{"formula": "wurtzite AlN", "sg": "P63mc", "case": "Ge on Al's site next to Zn on Al's site, charge +1, spin 1/2, about C1 symmetry, nucleus: Al with 4 N at 1.87 to 1.90 Å, 1.9 Å from the atom with the most spin, the higher in isotropic coupling's size of 2 such", "xc": "PBEsol on HSE06 geometries", "remark": "the isotropic part lacks core polarization", "²⁷Al Fermi contact coupling A_iso [MHz]": -15.6, "axial part b of the aluminum-27 hyperfine interaction (A∥ = A_iso + 2b) [MHz]": 0.55}
{"formula": "α-Al2O3", "case": "La-C pair (La(Al)–C(O)), charge -1, spin 1/2, about C1 symmetry, nucleus: Al with 5 O at 1.88 to 2.06 Å and 1 C at 1.89 Å, 1.89 Å from the atom with the most spin", "xc": "PBEsol on HSE06 geometries", "remark": "the isotropic part lacks core polarization", "²⁷Al Fermi contact coupling A_iso [MHz]": -33.6, "axial part b of the aluminum-27 hyperfine interaction (A∥ = A_iso + 2b) [MHz]": 1.92}